First-principles data

Q: What does r2SCAN+U give for MgNi4O8 (R-3m)?
A: The bulk modulus is 127 GPa.

Task: estimate the r2SCAN+rVV10 result for Sb5S8 (F-43m).
Answer: bulk modulus 36 GPa